formula	symmetry	theory	result
As₄La₂Sn	P4̄m2	r²SCAN+rVV10	electric field gradient Vzz at La 4.76 ×10²¹ V/m²; asymmetry parameter of the electric field gradient at La 0.02; La quadrupolar coupling constant CQ (absolute value) 23.7 MHz; highest pure quadrupole resonance frequency of lanthanum 5.09 MHz; electric field gradient Vzz at Sn -3.52 ×10²¹ V/m²; asymmetry parameter of the electric field gradient at Sn 0.00
AlLa₃O₆	Cmc2₁	r2SCAN	La 5d orbital occupancy per atom 1.1; VBM-referenced center of mass of the occupied La 5d partial DOS -1.84 eV; La 4f orbital occupancy per atom 0.2; VBM-referenced center of mass of the occupied La 4f partial DOS -0.95 eV; Al 3p orbital occupancy per atom 0.7; VBM-referenced center of mass of the occupied Al 3p partial DOS -2.44 eV
Au₅Pt	C2/m	r2SCAN	L* value 81; a* 2; CIE b* 5; CIE 1976 a,b chroma 5
AlCu₄Ti	Cmmm	r2SCAN	E_f -0.22 eV/atom